Calculations on the Cd_Mn defect (site 1 of 2) in tetragonal Mn2Ti3 in No. 123 (1 in 16) with MACE-MPA-0 (machine-learned potential) yield a substitution energy E_sub of 1.48 eV.
With r²SCAN+rVV10, we obtain for Zn substituting for Cu in Cu2HgSnTe4 in I-42m (1 in 8) a substitution energy E_sub of -0.20 eV.
Calculations on Zn substituting for Hg in zinc-blende HgSe in F-43m (1 in 16) with vdW-DF-C09 yield a substitution energy E_sub of -0.70 eV.
With optPBE-vdW, we obtain for the Cd_Nb defect in CuAu-type IrNb (1 in 16) a substitution energy E_sub of 1.62 eV.
Calculations on the Si_Cu defect in tetra-auricupride (CuAu) (1 in 16) with PET-MAD-S 1.6 (machine-learned potential) yield a substitution energy E_sub of 0.48 eV.
Calculations on Si substituting for Bi in KLi6BiO6 in R-3m (1 in 4) with DFT (PBEsol) (remark: doubtful: two programs disagree under PBEsol) yield a substitution energy E_sub of -2.58 eV.
Calculations on the Cd_Ta defect (3-fold site) in hexagonal perovskite Ta4Ba5O15 (1 in 4) with DFT (PBEsol) yield a substitution energy E_sub of 11.78 eV.
With WC, we obtain for Al substituting for Be in Li2BeSiTe4 in I-4 (1 in 4) a substitution energy E_sub of 0.70 eV.